{"formula": "I4/mcm Cr₅B₃(101) on Pm3̄m ScPt(110)", "xc": "r²SCAN+rVV10", "work of separation [J/m²]": 3.70, "shortest nearest-neighbor distance across the interface [Å]": 2.14, "contact potential difference [eV]": 1.23}
{"formula": "Pm3̄m NbRh₃(100) on Fm3̄m BaTe(100)", "xc": "r²SCAN+rVV10", "shortest nearest-neighbor distance across the interface [Å]": 2.69, "dipole-induced potential shift at the interface [eV]": 1.63}
{"formula": "P2₁3 ZrOS(100) on Fm3̄m NiO(100)", "xc": "r²SCAN+rVV10", "work of separation [J/m²]": 1.77, "shortest nearest-neighbor distance across the interface [Å]": 2.06, "dipole-induced potential shift at the interface [eV]": 0.372}
{"formula": "amorphous Al₂O₃ covered by Nb₃Al", "xc": "r²SCAN with HSE06 band edges", "remark": "a learned potential made the glass; doubtful", "φBp [eV]": 4.45}
{"formula": "Pnnm FeP₂(010) on Fm3̄m Rb₂PbCl₆(111)", "xc": "r²SCAN+rVV10", "work of separation [J/m²]": 0.250, "shortest nearest-neighbor distance across the interface [Å]": 3.37, "dipole-induced potential shift at the interface [eV]": -0.109}
{"formula": "P2/c ScNbO₄(110) grown on F4̄3m BN(110)", "xc": "r²SCAN+rVV10 with HSE06 band edges", "band offset VBM(ScNbO₄) − VBM(BN) [eV]": -1.88, "band offset CBM(ScNbO₄) − CBM(BN) [eV]": -2.54}
{"formula": "C2/m As₂Te₃(001) on R3̄m Bi₂Te₂Se(0001)", "xc": "r²SCAN+rVV10", "work of separation [J/m²]": 0.292, "shortest nearest-neighbor distance across the interface [Å]": 3.36, "dipole-induced potential shift at the interface [eV]": 0.0457}
{"formula": "(103) PrRh₂Si₂ surface", "sg": "I4/mmm", "xc": "DFT (r2SCAN)", "specific surface energy [J/m²]": 1.54}
{"formula": "Fd-3m Mg2GeO4(111) on P63mc ZnO(11-20)", "xc": "r²SCAN+rVV10", "work of separation [J/m²]": 1.95, "shortest nearest-neighbor distance across the interface [Å]": 1.89, "dipole-induced potential shift at the interface [eV]": 1.70}
{"formula": "Pm3̄m ScAl₃(110) on P4₂/mnm MgH₂(110), coincidence cell 4", "xc": "r²SCAN+rVV10", "shortest nearest-neighbor distance across the interface [Å]": 1.95, "dipole-induced potential shift at the interface [eV]": 0.414}
{"formula": "F-43m GaSb(110) on P42/nmc ZrO2(100)", "xc": "r²SCAN+rVV10 with HSE06 band edges", "band offset VBM(GaSb) − VBM(ZrO₂) [eV]": 3.88, "band offset CBM(GaSb) − CBM(ZrO₂) [eV]": -1.20}
{"formula": "Cmc21 WP2(010) on Fm-3m KF(100)", "xc": "r²SCAN+rVV10", "shortest nearest-neighbor distance across the interface [Å]": 3.41, "dipole-induced potential shift at the interface [eV]": 0.424}
{"formula": "4H-SiC–amorphous Zr₀.₈La₀.₂O₁.₁₆N₀.₅ interface", "xc": "dielectric-dependent PBE0", "remark": "a learned potential made the glass", "computed band gap of the dielectric [eV]": 3.78}
{"formula": "Pm3̄m HoHg(100) on Fd3̄m Co₃O₄(100)", "xc": "r²SCAN+rVV10", "shortest nearest-neighbor distance across the interface [Å]": 2.08, "dipole-induced potential shift at the interface [eV]": -1.85}
{"formula": "TiSi2 on ZnTe(110)", "xc": "r²SCAN with HSE06 band edges", "remark": "this method failed a lab check: a barrier's change between two contacts on one III–V crystal; this method failed a lab check: a barrier's change between two nitrides or other such compounds on Si or Ge", "φBn [eV]": 1.11, "φBp [eV]": 0.845}
{"formula": "P2₁/c LaTaO₄(001) on Fd3̄m La₂Hf₂O₇(110)", "xc": "r²SCAN+rVV10", "work of separation [J/m²]": 1.39, "shortest nearest-neighbor distance across the interface [Å]": 1.94, "dipole-induced potential shift at the interface [eV]": 0.491}
{"formula": "Fm-3m Cu(110) on P2/c GdTaO4(001), fit 3", "xc": "r²SCAN+rVV10 with HSE06 band edges", "remark": "this method failed a lab check: a barrier's change between two metals on one substrate; 4f levels left out", "φBn [eV]": 1.05, "φBp [eV]": 4.55}
{"formula": "Co₅Rh₄", "sg": "I4/mmm", "xc": "DFT (r2SCAN)", "bulk elastic modulus [GPa]": 218}
{"formula": "Fm3̄m Al(111) on P3̄m1 MgBr₂(0001)", "xc": "r²SCAN+rVV10", "shortest nearest-neighbor distance across the interface [Å]": 3.68, "dipole-induced potential shift at the interface [eV]": 0.248}
{"formula": "Fm3̄m Cu(100)/I4/mcm AgAuF₄(100)", "xc": "r²SCAN+rVV10 with HSE06 band edges", "remark": "this method failed a lab check: a barrier's change between two metals on one substrate", "φBn [eV]": 1.40, "φBp [eV]": 0.897}
{"formula": "Pbca ZnSb(010) on I4̄2d CuInS₂(101)", "xc": "r²SCAN+rVV10", "work of separation [J/m²]": 0.736, "shortest nearest-neighbor distance across the interface [Å]": 2.32, "dipole-induced potential shift at the interface [eV]": -0.746}
{"formula": "Pnma TiSi(001) on Fm3̄m Rh(100)", "xc": "r²SCAN+rVV10", "work of separation [J/m²]": 4.65, "shortest nearest-neighbor distance across the interface [Å]": 2.26, "contact potential difference [eV]": -1.20}
{"formula": "Fm3̄m K₂S(110) grown on Pnma Ca₂Si(011)", "xc": "r²SCAN+rVV10 with HSE06 band edges", "band offset VBM(K₂S) − VBM(Ca₂Si) [eV]": -3.01, "band offset CBM(K₂S) − CBM(Ca₂Si) [eV]": -0.331}
{"formula": "Ga₀.₇₅In₀.₂₅As/Ga₀.₆₂₅In₀.₃₇₅As interface grown on In₀.₃₁₂₅Ga₀.₆₈₇₅As(001)", "xc": "HSE06 with spin–orbit coupling", "band offset CBM(In₀.₃₇₅Ga₀.₆₂₅As) − CBM(In₀.₂₅Ga₀.₇₅As) [eV]": -0.0678, "band offset VBM(In₀.₂₅Ga₀.₇₅As) − VBM(In₀.₃₇₅Ga₀.₆₂₅As) [eV]": -0.00509, "computed Eg(In₀.₂₅Ga₀.₇₅As) [eV]": 0.829, "computed Eg(In₀.₃₇₅Ga₀.₆₂₅As) [eV]": 0.756}